Calculated properties

| Crystal | Symmetry | Theory | Remark | Result |
|---|---|---|---|---|
| InSb2 | P-3m1 | DFT (r2SCAN) | doubtful | resistivity from phonons at 300 K (in the basal plane) 28.70 μΩ cm; resistivity from phonons at 300 K (along c) 24.84 μΩ cm; electron-phonon coupling constant λ 1.445; electrons' mean free path at 300 K 3.742 nm |
| Nb3TaC2N2 | P3m1 | DFT (r2SCAN) | - | lattice constant a 3.001 Å; lattice constant c 11.46 Å; density 9.505 g/cm³; mean distance to the nearest neighbour 2.224 Å |